DFT results

compound, space group, theory, remark, result
hexagonal Zr3RhPt2Zn3, P-62m, r2SCAN, -, Fermi-level density of states g(E_F) in the presence of SOC 0.60 per eV per atom; cohesive energy with SOC 4.90 eV atom⁻¹
monoclinic K2(H6TeO6)(SeO4), C2/c, r2SCAN, -, elastic constant C11 52.5 GPa; elastic constant C12 14.8 GPa; elastic constant C13 22.4 GPa; elastic constant C22 41.5 GPa; elastic constant C23 20.5 GPa; elastic constant C33 33.9 GPa
Y2TaNi9, P4/mmm, r2SCAN, -, density of electronic states at ε_F 0.23 per eV per atom
triclinic Sb8Se9S3, P-1, r2SCAN+rVV10, -, hole effective mass at 8° from the b axis 0.86 m_e; hole mass 6° off the a-axis 1.3 m_e; hole eff. mass (6° from ab-plane normal) 2.0 m_e
monoclinic Ag3NpCl7, Cm, r2SCAN+rVV10, -, m_e* (6° from [001]) 3.9 m_e; effective electron mass in the b direction 9.6 m_e; m_n* at 6° to the bc-plane normal 17 m_e
orthorhombic La2Pt3Si5, Ibam, r2SCAN, -, Im ε_inter at ħω = 3 eV 16; Im ε_inter at ħω = 5 eV 9.3
orthorhombic Ta4CoC2, Cmcm, r2SCAN, -, Fermi-level density of states g(E_F) in the presence of SOC 0.48 per eV per atom; cohesive energy with SOC 7.69 eV atom⁻¹
rhombohedral Ca3SnBr8, R-3m, r2SCAN+rVV10 shifted to the HSE06 gap, -, "absorption threshold for vertical transitions at α = 1 μm⁻¹ 3.31 eV; theoretical excess of the optical onset over the energy gap 0.26 eV; absorption threshold for vertical transitions at α = 10 μm⁻¹ 4.23 eV; linear absorption coefficient (direct transitions, 589 nm) 0.00 per μm; η_max of an ideal 0.5 μm thick solar cell (direct transitions only) 1.7 %"
triclinic ZnInGaSe2S2, P1, r2SCAN, -, elastic constant C11 58.3 GPa; elastic constant C12 28.2 GPa; elastic constant C13 34.8 GPa; elastic constant C22 59.9 GPa; elastic constant C23 35.0 GPa; elastic constant C33 63.1 GPa
tetragonal La2Pt3ZnGe4, P-4m2, r2SCAN, -, wavelength of the reflectance dip 620 nm; reflectivity at the dip 41 %
tetragonal KAuSe2, P4/mbm, r2SCAN+rVV10, -, compression modulus 28 GPa
orthorhombic SrCu5Ge2, Immm, r2SCAN, -, Cu 3d electron count per atom (filled states) 9.8; Cu 3d-band center vs. E_F (occupied states) -3.10 eV; Ge 4s electron count per atom (filled states) 1.6; Ge 4s-band center vs. E_F (occupied states) -8.85 eV; Ge 4p electron count per atom (filled states) 3.6; Ge 4p-band center vs. E_F (occupied states) -3.12 eV
cubic Fr2RbCeCl6, Fm-3m, r2SCAN+U, -, average net Bader charge per Fr atom 0.92 e; average net Bader charge per Rb atom 0.85 e; average net Bader charge per Ce atom 2.08 e; average net Bader charge per Cl atom -0.79 e
Ca2LaPaN4, P2/m, r2SCAN, -, "Pa 5f electron count per atom (filled states) 1.6; protactinium 5f band centre (filled states only, valence band top at zero) -1.08 eV; N 2p electron count per atom (filled states) 4.2; nitrogen 2p band centre (filled states only, valence band top at zero) -1.35 eV"
rhombohedral Zr2CBi, R3m, r2SCAN, -, optical absorption per unit volume of a small spherical particle in water between 400 and 700 nm 16 μm²/μm³; optical absorption per unit volume of a small spherical particle in water between 700 and 1350 nm 6.6 μm²/μm³
Heusler Ru2TiAl, Fm-3m, r2SCAN, -, Ru-4d N(E_F) per eV per Ru atom 0.98; Ti-3d N(E_F) per eV per Ti atom 0.66; Al-3p N(E_F) per eV per Al atom 0.50
tetragonal LaIr2Al2, P4/nmm, r2SCAN, -, Im ε_inter at ħω = 3 eV 17; Im ε_inter at ħω = 5 eV 6.8
Y3Cu2Zn, P4/mmm, r2SCAN, -, Im ε_inter at ħω = 3 eV 8.5; Im ε_inter at ħω = 5 eV 7.2
Ga3Sn, I4/mmm, r2SCAN, -, real part of the dielectric function at 633 nm -52; absorptive part ε_2 of the complex permittivity for 633 nm light 33
tetragonal Zr5RhZn4, P4/mmm, r2SCAN, -, Zr 4d electron count per atom (filled states) 3.4; Zr 4d-band center vs. E_F (occupied states) -2.03 eV; Rh 4d electron count per atom (filled states) 8.3; Rh 4d-band center vs. E_F (occupied states) -3.19 eV; Zn 3d electron count per atom (filled states) 9.9; Zn 3d-band center vs. E_F (occupied states) -7.41 eV
tetragonal NbVPt2, P4/mmm, r2SCAN, -, width of the photon-energy range with hyperbolic dispersion 0.00 eV; mean imaginary dielectric constant ε₂ due to interband transitions at wavelengths of 800 to 2500 nm 33
monoclinic Ni2PdBi4, C2/m, r2SCAN, "metallic, and in good metals electrons carry most of the heat", Pugh ratio (K/G) 2.29; speed of sound (longitudinal) 3.14 km/s; transverse acoustic velocity 1.65 km/s; v_m 1.85 km/s; Debye temperature (Θ_D) 194 K; minimum lattice contribution to the thermal conductivity 0.44 W/mK
orthorhombic BaAg2SnSe4, I222, GW (G₀W₀@r2SCAN), -, quasi-particle pole strength at the valence band top 0.77; quasi-particle pole strength at the conduction band bottom 0.79
monoclinic RbAsS3, P21, r2SCAN+rVV10, -, "Rb 4p electron count per atom (filled states) 6.0; rubidium 4p band centre (filled states only, valence band top at zero) -10.27 eV; As 4s electron count per atom (filled states) 1.7; arsenic 4s band centre (filled states only, valence band top at zero) -10.27 eV; As 4p electron count per atom (filled states) 2.9; S 3p electron count per atom (filled states) 4.5"